Simulation summary

crystal  space group  system  method  remark  result  experiment
Ga-Zn-O in the amorphous phase (Ga:Zn at. ratio 5:1)  -  O atom (bonded to 2 Ga and 1 Zn at 1.81 to 1.95 Å), quenched sample no. 3, free of defects  HSE06 on r2SCAN geometries  such values missed their lab check; a learned potential made the glass  quadrupole coupling C_Q of ¹⁷O 5.12 MHz  -
HfZrO4  Pc  Co on Hf's site, polar orthorhombic phase, Hf and Zr in alternate (001) planes, charge 0, spin 5/2, about C1 symmetry, nucleus: O with 1 Co at 1.96 Å and 2 Zr at 2.05 to 2.17 Å, 1.96 Å from the atom with the most spin  HSE06 hybrid DFT  a lower, rearranged state exists  net p spin on the atom (in its PAW sphere) 0.162 electrons  -
hexagonal La2O3  P-3m1  Ge on La's site, net spin 0 μB at charge -1 and 1 μB at charge -2  r2SCAN meta-GGA  one charge is never the lowest (negative U); one vibration describes it poorly; the host also self-traps holes; such barriers missed their lab check, and real ones can be far lower  classical capture barrier from the configuration-coordinate curves (hole capture at charge -2) 1.97 eV  -
W(3 1 1) slab  Im-3m  miscut from (211), without reconstruction  r2SCAN+rVV10 on rescaled PBEsol geometries  not checked against measurements  surface energy 4.4 J/m²  W (Im-3m): mean surface energy 3 J/m²
hydroxylated monoclinic HfO2(-111), with 2.3 terminal OH and 2.3 bridging OH per nm², after adding 3.1 HF per nm²  -  one impact of a neutral 25 eV Ar atom, incident along the normal, aimed at a point 0.1 Å from the highest Hf atom, on a line that passes 0.69 Å from F 0.3 Å above the top and 0.10 Å from Hf 1.6 Å below the top, slab at 0 K, at the moment of the greatest force on the projectile  r2SCAN molecular dynamics  the total energy wasn't well conserved; one trajectory, not a mean  kinetic energy of the projectile 13.89 eV  -
ZrO2(001) (monoclinic phase), hydroxylated with 7.5 bridging OH/nm²  -  etch step *Zr + *OH + HF(g) + HF(g) → *Zr-F + HF(g) + H2O(g) (HF turning OH into H2O, with a second HF as the proton's relay), cell area 1.07 nm²  HSE06-D3(BJ)//r2SCAN+rVV10  not checked against measurements  co-adsorption energy of both molecules before reaction (negative if bound) -1.23 eV; reaction energy (from the separated reactants to the separated products) 0.16 eV; reaction energy (from the separated reactants to the separated products, at the best site found) -0.43 eV; reaction energy (from the separated reactants to the adsorbed products, before desorption) -1.66 eV  -
Mg at the Σ3 (112)[1-10] symmetric tilt grain boundary in fcc Ir  -  substituting for Ir, 2.76 solute atoms per nm²  r2SCAN + Landauer transport  this method missed its lab check on pure metals' clean boundaries; may not be converged  specific resistance added to the clean boundary's 0.205 fΩ m²; specific resistance 0.780 fΩ m²; mean electron reflection probability 60.9 %; Landauer conductance per area 0.7815 ×10¹⁵ S/m²  -
bond-breaking step SiH(CH3)3* → Si(CH3)3* + H* on oxygen-precovered molybdenum (110), 10.7 O nm⁻²  -  supercell area of 1.12 nm²  rev-vdW-DF2  this method missed its lab check on clean surfaces' barriers; the layer has a lower arrangement that the search missed; the barrier may be too high, as the path starts above the reactants' lowest state; the saddle has no imaginary mode on a rigid slab; any barrier to entering the layer is left out  energy of the transition state relative to the gas-phase reactant -0.27 eV  -
ordered AlSb0.125As0.875  F-43m  nickel atom occupying an aluminum lattice site (Ni_Al), ordered-alloy host, Wyckoff position 16e, coordinated by 3 As and 1 Sb (mean bond length 2.49 Å), growth limit most favourable to the defect, Δμ(Ni) = -0.8 eV, Δμ(Al) = -0.54 eV vs. the elemental phases  r2SCAN with HSE06 band edges  the defect may not keep this charge in a larger cell; not checked against measurements  formation energy with Fermi level at valence band top (charge +2) 2.72 eV  -
ZnO  -  sulfur–vacancy defect pair (S_O–Va_Zn), charge +1, spin 1/2, about C1 symmetry, nucleus: O with 4 Zn at 1.92 to 1.99 Å, 3.15 Å from the atom with the most spin  PBEsol on HSE06 geometries  -  isotropic ¹⁷O hyperfine coupling a -5.62 MHz; axial ¹⁷O hyperfine coupling b (A∥ = a + 2b) -3.71 MHz; quadrupole coupling eQVzz/h of ¹⁷O -0.35 MHz; net spin on the atom (in its Voronoi cell) 0.022 electrons  -
Nb diffusion along the (11-22)[1-100] symmetric tilt grain boundary in hcp Ru  -  -  DFT (PBEsol)  the same calculation in r2SCAN missed its lab check  segregation energy from its most stable site in bulk Ru (negative if bound) -0.37 eV  -
amorphous In-Ga oxide (In:Ga = 1:5)  -  O atom (bonded to 3 Ga; 3.42 Å from the defect) at interstitial H (charge -1; as a hydroxyl; nearest metals Ga at 2.3 Å, Ga at 2.5 Å, Ga at 2.6 Å, Ga at 2.7 Å and Ga at 2.9 Å)  r2SCAN meta-GGA  such values missed their lab check; a learned potential made the glass; metals trap two of the electrons, and in HSE06 such forms are almost never as stable as charge +1; includes a lasting rearrangement of the glass  quadrupole coupling C_Q of ¹⁷O 5.91 MHz; field-gradient asymmetry η 0.28  -